## Ti5VCrBi [Pmm2]
r²SCAN results
remark: with spin-orbit coupling
decomposition energy (negative if stable): 121 meV atom⁻¹

## WBi3 [P3m1]
r²SCAN+rVV10 results
decomposition energy (negative if stable): 49 meV atom⁻¹

## Zr2Mo2Si [P-1]
r²SCAN results
decomposition energy (negative if stable): 53 meV atom⁻¹
N(E_F): 0.49 per eV per atom

## RuNb2O6 [Pbcn]
r²SCAN results
decomposition energy (negative if stable): 97 meV atom⁻¹
cohesive energy: 6.37 eV atom⁻¹

## HfNbNi2 [Pm]
r²SCAN results
decomposition energy (negative if stable): 59 meV atom⁻¹
N(E_F): 0.77 per eV per atom

## Au2Sn2O3 [Pm]
r²SCAN+rVV10 results
decomposition energy (negative if stable): 43 meV atom⁻¹

## La3Y2Si5 [Cmcm]
r²SCAN results
decomposition energy (negative if stable): 9 meV atom⁻¹
N(E_F): 0.61 per eV per atom

## Ga3AlO6 [P-1]
r²SCAN results
decomposition energy (negative if stable): 2 meV atom⁻¹
cohesive energy: 5.31 eV atom⁻¹